First-principles data

Compound, Space group, System, Functional, Result
ZnNiGeO4, P4122, -, r2SCAN+U shifted to the HSE06 gap, refractive index at long wavelengths 1.96; electronic permittivity 3.83; refractive index at 589 nm 2.00; birefringence at long wavelengths 0.001; birefringence at 589 nm 0.001; Abbe number 35
Sn2Se2S, #71, -, r2SCAN+rVV10, "electrons per atom (filled shells, Sn 5s) 1.6; band centre from the Fermi level (filled shells, Sn 5s) -6.87 eV; electrons per atom (filled shells, Sn 5p) 1.9; electrons per atom (filled shells, Se 4p) 4.4; band centre from the Fermi level (filled shells, Se 4p) -3.23 eV; electrons per atom (filled shells, S 3p) 4.6"
SnRuNb, #189, tin-119 Mössbauer spectra, r²SCAN, isomer shift against CaSnO3 or SnO2 (Sn) 1.44 mm/s; quadrupole splitting (Sn) -1.20 mm/s; field gradient Vzz (Sn) 14.3 ×10²¹ V/m²; field gradient's asymmetry (Sn) 0.20
Zr2CdNaF11, #12, -, r²SCAN, field gradient Vzz (Na) 1.53 ×10²¹ V/m²; field gradient's asymmetry (Na) 0.52; quadrupole coupling size (Na) 3.85 MHz; highest NQR line (Na) 2.01 MHz; field gradient Vzz (Cd) -2.16 ×10²¹ V/m²; field gradient's asymmetry (Cd) 0.20
BaTb2Mn2O7, C2/m, -, r2SCAN+U, formation energy -3.05 eV per atom
CuZrSi, #62, -, r²SCAN, mean Bader basin volume (Zr) 14.2 Å³; mean Bader basin volume (Cu) 14.0 Å³; mean Bader basin volume (Si) 18.1 Å³
AlZn2Au4Sr, #166, -, r²SCAN, mean Bader basin volume (Sr) 19.4 Å³; mean Bader basin volume (Au) 25.5 Å³; mean Bader basin volume (Zn) 14.6 Å³; mean Bader basin volume (Al) 6.3 Å³
Ni2PrSb2, #139, -, r²SCAN, width of hyperbolic range 0.00 eV; mean interband ε2 from 800 to 2500 nm 26